With LAK, we obtain for the (001) surface of BaSnF6 (Fm-3m) (13.6 Å film) an electron affinity of 3.11 eV. With optB88-vdW, we obtain for a 2D sheet of Y₂CI₂ (P3̄m1, trigonal) (layer number N = 1) an electron affinity of 4.85 eV. Calculations on a 2D sheet of ThOPo (P4/nmm, tetragonal) (layer number N = 1) with HSE06+D3(BJ) yield an electron affinity of 4.09 eV. Calculations on the (110) surface of NaTaN2 (I-42d) (7.5 Å film) with HSE06 yield an electron affinity of 2.46 eV. With r2SCAN, we obtain for the AuAsTe (010) surface (Pnma, orthorhombic) (9.0-Å-thick slab) an electron affinity of 4.78 eV. With HSE06+D3(BJ), we obtain for a 2D sheet of InGa₂TeSe₂ (Cm, monoclinic) (layer number N = 1) (remark: doubtful) an electron affinity of 3.66 eV. With HSE12s, we obtain for the α-BaCu₂Se₂ (001) surface (21.3-Å-thick slab) an electron affinity of 1.85 eV. With rVV10, we obtain for a 2D sheet of W₂Mo₃S₆Se₄ (Cm, monoclinic) (2-layer) an electron affinity of 4.20 eV. Calculations on the Ba₂HgSbBi (100) surface (Cmc2₁, orthorhombic) (9.8-Å-thick slab) with HSE06 yield an electron affinity of 2.65 eV. With SG4, we obtain for a (112̄0) surface slab of MgLa₂HfO₆ (thickness ≈ 11 Å) an electron affinity of 1.79 eV. Calculations on the ordered PbSe₀.₄Te₀.₆ (100) surface (Immm, orthorhombic) (8.9-Å-thick slab) with HSE06 (remark: doubtful: the cells may differ in a second way, such as a distortion that only some of them made, so their differences needn't come from the stated change) yield an electron affinity of 3.56 eV. Calculations on the (11-20) surface of CsNiBr3 (P63/mmc) (11.1 Å film) with LDA yield an electron affinity of 4.85 eV.